Computed values

Compound, Symmetry, Case, Theory, Remark, Result, measured
V2Sn3SSe9, No. 156, cell parameters taken from Ta2Sn3SSe9, r²SCAN+rVV10, -, mean distance to the nearest neighbour 2.619 Å; mean distance from the V site to its 6 nearest neighbours 2.562 Å, -
La2SiO5, No. 15, (001) plane strained biaxially by -3%, HSE06, -, calculated band gap 5.63 eV, "La2SiO5 (P21/c): optical gap 4.94 eV (undoped, indirect Tauc plot, diffuse reflectance)"
TaNb2W5, No. 38, -, PBEsol, -, formation energy -0.08 eV per atom, -
Sn8TeO7, No. 8, -, SOGGA, -, electron effective mass 0.55 electron masses, -
TiMnO4, No. 14, (001) plane strained biaxially by -1%, PBEsol+DMFT, -, largest lasting moment of a d shell in the paramagnet 2.925 μB; largest instantaneous moment of a d shell 3.130 μB, -
La3Ag3Sb4, I-43d, -, evGW@r²SCAN, -, calculated band gap 0.96 eV, -
Ga2AlB2As5, No. 8, (010) plane strained biaxially by +1%, PBEsol, doubtful: the gap is so narrow that the bands may be inverted, hole mass (harmonic mean over directions) 0.319 m_e, -
Co2NiCu2Al5, No. 8, -, HSE06, -, calculated band gap 0.00 eV, -
Ge3SnHf2O9, P4/mmm, at 1.5 GPa, r2SCAN, doubtful, electron effective mass 0.30 electron masses, -
Co3NiCu2, No. 99, (001) plane strained biaxially by +0.5%, SCAN+rVV10, -, density of states within about 0.2 eV of the Fermi level 0.626 states/eV per atom; spin polarisation near the Fermi level -55.15 %; largest spin moment on one atom 1.894 μB, -
H6NiO3F3, R3m, -, AM05, -, density of states within about 0.4 eV of the Fermi level 0.203 states/eV per atom; spin polarisation near the Fermi level 95.74 %; largest spin moment on one atom 0.758 μB, -
Zn4S2SeTe, No. 6, (001) plane strained biaxially by -0.8%, HISS, -, calculated band gap 2.02 eV, -
C16H4F6P2Se2, No. 2, P = 3 GPa, optB88-vdW, -, electron effective mass 3.54 electron masses, -
WTi2Ge3, No. 38, -, PET-OMat-S (machine-learned potential), -, formation energy -0.20 eV per atom, -
ScTaO4, No. 4, shear strain of +4.5% between the [100] and [010] directions, r2SCAN, -, calculated band gap 3.63 eV, -
Zr3TiO8, P-43m, -1.2% biaxial strain in the (001) plane, DD-r²SCANH, -, calculated band gap 5.58 eV, -
Sn2CdO2I2, No. 12, -, DSH, -, calculated band gap 2.67 eV, -
Ni3Cu2Al, No. 12, -, EAM (force field), doubtful: the cell is unstable against strain in DFT, shear modulus (Hill average) 24.97 GPa; Young's modulus (Hill average) 69.23 GPa; elastic constant C11 184.5 GPa; elastic constant C12 74.38 GPa; elastic constant C13 47.51 GPa; elastic constant C33 206.6 GPa, -
antifluorite K2ReCl6, -, uniaxial [001] strain of +1.5%, MACE-MPA-0 (machine-learned potential), not the ground state, "energy relative to the unstrained cell 0.277 meV/atom; uniaxial stress, positive in tension 0.206 GPa", -
OsN3O3Br, No. 186, -, PET-MAD-S 1.6+D3(BJ) (machine-learned potential), -, elastic constant C11 22.54 GPa; elastic constant C12 6.26 GPa; elastic constant C13 2.58 GPa; elastic constant C33 28.82 GPa; elastic constant C44 -13.22 GPa, -
chalcopyrite MgGeAs2, -, P = 0.5 GPa, WC, -, volume 25.0 Å³ per atom, -
CuTi4Al5, No. 123, -, r²SCAN+SOC, -, calculated band gap 0.00 eV, -
Ti2Co3Ni2Al3, P4mm, +3% uniaxial strain along [100], r2SCAN, -, density of states within about 0.2 eV of the Fermi level 0.515 states/eV per atom; spin polarisation near the Fermi level 32.88 %; largest spin moment on one atom 1.292 μB, -
Ag2MnSO6, No. 146, -, SevenNet-0+D3(BJ) (machine-learned potential), -, volume 11.4 Å³ per atom, -